Computed values

DD-r2SCANH with spin-orbit coupling run on double perovskite LiBa2ReO6 in Fm-3m finished: calculated bandgap energy = 4.03 eV
r2SCAN run on CrSi₃ in P6₂22, hexagonal finished: calculated bandgap energy = 0.09 eV
HSE06 run on TeSe2 in C2 finished: calculated bandgap energy = 1.17 eV
r2SCAN run on Y₃CuTe₅ in Pbam, orthorhombic finished: calculated bandgap energy = 0.43 eV
r2SCAN run on RuAl₂Si in R3m, rhombohedral finished: calculated bandgap energy = 0.00 eV
HSE06 run on Fe₃ReO₈ in P1, triclinic finished: calculated bandgap energy = 2.41 eV
r2SCAN run on BiRuO₄ in C2/c, monoclinic finished: calculated bandgap energy = 0.31 eV
r2SCAN+rVV10 run on MgAl₂TiO₆ in R-3, rhombohedral finished: calculated bandgap energy = 2.73 eV